First-principles data

gaseous MoF5(NiPr2), name: (diisopropylamido)pentafluoromolybdenum; ωB97M-V//ωB97X-D3(BJ); Mo 4d share of the extra electron's orbital in the relaxed anion: 68 %; F 2p share of the extra electron's orbital in the relaxed anion: 23 %; share of the extra electron's orbital in the relaxed anion that lies outside the free atoms' occupied shells: 6 %; root-mean-square radius of the extra electron's orbital in the relaxed anion: 1.4 Å